Q: What does r2SCAN give for La2MgNi2 in P4/mbm?
A: The superconducting pairing gap is 0.31 meV, the relative width of the superconducting gap distribution is 35 %, the London magnetic penetration depth is 76 nm, the coherence length is 160 nm, the electronic heat capacity coefficient renormalised by electron-phonon coupling is 13 mJ/(K² mol of formula units) and the sum of the spin-up and spin-down DOS at the Fermi energy is 0.69 per eV per atom.

Q: What does r2SCAN give for Nb3Se2 in I4/mmm?
A: The superconducting pairing gap is 0.052 meV, the London magnetic penetration depth is 57 nm, the coherence length is 1800 nm, the electronic heat capacity coefficient renormalised by electron-phonon coupling is 5.4 mJ/(K² mol of formula units), the sum of the spin-up and spin-down DOS at the Fermi energy is 0.33 per eV per atom and the ħω_p is 4.1 eV.

Task: estimate the PBEsol + SOC result for tetragonal NbIr in P4/mmm.
Answer: superconducting pairing gap 0.95 meV, relative width of the superconducting gap distribution 62 %, London magnetic penetration depth 35 nm, coherence length 77 nm, electronic heat capacity coefficient renormalised by electron-phonon coupling 7.2 mJ/(K² mol of formula units) and sum of the spin-up and spin-down DOS at the Fermi energy 0.81 per eV per atom

Q: What does r2SCAN give for tetragonal RuSn2 in I4/mcm?
A: The superconducting pairing gap is 0.11 meV, the London magnetic penetration depth is 43 nm, the coherence length is 850 nm, the electronic heat capacity coefficient renormalised by electron-phonon coupling is 5.6 mJ/(K² mol of formula units), the sum of the spin-up and spin-down DOS at the Fermi energy is 0.53 per eV per atom and the ħω_p is 5.5 eV.